Q: What does HSE06-D3(BJ)//r2SCAN+rVV10 give for the reaction O-AlMeCl* + OH → O-AlCl(CH2)* + H2O (hydrogen abstraction by a radical; following O-H* + AlMe2Cl → O-AlMeCl* + CH4; the grafted Al is bonded to one O and one OH of the surface) on hydroxylated α-cristobalite SiO$_{2}$(101) (single silanols, 4.9 OH/nm²) (1.63 nm² cell) (remark: not checked against measurements)?
A: The overall reaction energy ΔE (isolated reactants → isolated products) is -0.74 eV, the energy of reaction with all products still adsorbed, relative to the isolated reactants is -1.11 eV and the E$_{des}$ of the gas-phase product is 0.37 eV.

Task: estimate the rev-vdW-DF2 result for the reaction AlH(iPr-amd)* → Al(iPr-amd)* + H* on Al/Cu-terminated η2-CuAl(001) (axes b < c < a) (iPr-amd: N,N'-diisopropylacetamidinate) (remark: this method puts whole depositions too far uphill).
Answer: reaction energy E$_{rxn}$, non-interacting separate adsorbates 0.71 eV

Task: estimate the rev-vdW-DF2 result for Al(CH$_{3}$)$_{2}$Cl$_{2}$* + NiCl* → Al(CH$_{3}$)Cl$_{2}$* + Ni(CH$_{3}$)Cl* on NiAl(100) (Al termination) (remark: this method puts whole depositions too far uphill).
Answer: reaction energy E$_{rxn}$, non-interacting separate adsorbates -0.87 eV

Task: estimate the RPBE//r2SCAN+rVV10 result for the reaction SiCl3* → SiCl2* + Cl* (further dissociation; following Si2Cl6 → SiCl3* + SiCl3*; the grafted Si is bonded to one O of the surface; SiCl3 = trichlorosilyl) on m-ZrO$_{2}$(-111) (clean) (1.33 nm² cell) (remark: not checked against measurements).
Answer: energy change of the reaction 0.30 eV and E$_{rxn}$ to the product, at the best site located 0.08 eV

Q: What does r2SCAN+rVV10 give for the etch step (*Ge)(*GeF)GeF2 + Br(g) → (*Ge)GeBrF2 + *GeF• (Br• breaking the Ge-Ge chain bond; once the site has reacted with 1 F2) on Ge(110) whose top-layer Ge atoms each carry one F (1.36 nm² cell) (remark: not checked against measurements; without the halogen atom's spin-orbit coupling)?
A: The energy of reaction, separated reactants to product is -1.53 eV.

Task: estimate the r2SCAN+rVV10//rev-vdW-DF2 result for H atom transfer from adsorbed CH$_{2}$CHCHC to the Al-terminated Ni$_{2}$Al$_{3}$(10-11) surface, leaving CHCHCHC* (remark: not checked against measurements).
Answer: reaction energy E$_{rxn}$, non-interacting separate adsorbates 0.01 eV

Q: What does rev-vdW-DF2 give for the reaction Co(CH3N(CH2)CH2CH2N(CH3)CH3)* → Co* + CH3N(CH2)CH2CH2N(CH3)CH3* on Al/Co-terminated CoAl(110) precovered with 4.4 AlCl per nm² (0.91 nm² cell) (remark: this method puts whole depositions too far uphill)?
A: The reaction energy E$_{rxn}$, non-interacting separate adsorbates is 0.26 eV.

Task: estimate the optB88-vdW//rev-vdW-DF2 result for the surface reaction Co(CH$_{3}$NC(CH$_{3}$)NCH$_{2}$)_ads → Co_ads + CH$_{3}$NC(CH$_{3}$)NCH$_{2}$_ads on Co/Si-terminated CoSi$_{2}$(110) (remark: this method puts whole depositions too far uphill).
Answer: reaction energy E$_{rxn}$, non-interacting separate adsorbates -0.71 eV